Simulation summary

- thermal ALD of Mo on Mo(321) from MoF6, then NH3, doses: 10 Pa for 2 s then 100 Pa for 10 s, with 5 s purges: a mean-field microkinetic model on RPBE//rev-vdW-DF2 (worse than guessing on published processes) (remark: this model missed its lab check; every site acts as a step edge in the model; saturation is unsure, as dense layers rebuild the surface; no growth of Mo, with solid MoF3 favoured; that may be false, as this functional puts deposition too far uphill) net Mo growth per cycle (100 °C) 0.00 atoms/nm², net Mo growth per cycle (200 °C) 0.00 atoms/nm²